First-principles data

With LDA, we obtain for Nb4GaC3 in P63/mmc, no. 194 a density of electronic states g(E) within roughly 0.4 eV on either side of the Fermi level of 0.302 states/eV per atom.
With r2SCAN+D3(BJ)+SOC, we obtain for a B-for-N substitution in TaMoN in P4/nmm, no. 129 (on 1 of 8 sublattice sites) a density of electronic states g(E) within roughly 0.4 eV on either side of the Fermi level of 0.268 states/eV per atom.
Calculations on an Y-for-Zr substitution in HfZrCu2Sn4 in P4mm, no. 99 (on 1 of 4 sublattice sites) with r2SCAN+SOC yield a density of electronic states g(E) within roughly 0.4 eV on either side of the Fermi level of 0.394 states/eV per atom.
With HSE, we obtain for a neutral Sc vacancy in Mg3Sc2Au2Zn in P-4m2, no. 115 (32-site supercell) a density of electronic states g(E) within roughly 0.4 eV on either side of the Fermi level of 0.452 states/eV per atom.
Calculations on A15 Zr3Au in Pm-3n, no. 223 with LDA yield a density of electronic states g(E) within roughly 0.4 eV on either side of the Fermi level of 1.064 states/eV per atom.
With r²SCAN, we obtain for a neutral Ca vacancy (16-fold site) in Ca3Pd7Ag2 in C2/m, no. 12 (36-site supercell) a density of electronic states g(E) within roughly 0.4 eV on either side of the Fermi level of 0.449 states/eV per atom.
With rev-vdW-DF2, we obtain for La2PoTe in P4/mmm, no. 123 a density of electronic states g(E) within roughly 0.4 eV on either side of the Fermi level of 0.583 states/eV per atom and a ΔH_mix relative to LaPo (Fm-3m) and LaTe (Fm-3m) of 8.082 meV atom⁻¹.
With r²SCAN, we obtain for a neutral K vacancy in KTlTe5 in Cm, no. 8 (28-site supercell) a density of electronic states g(E) within roughly 0.4 eV on either side of the Fermi level of 0.368 states/eV per atom.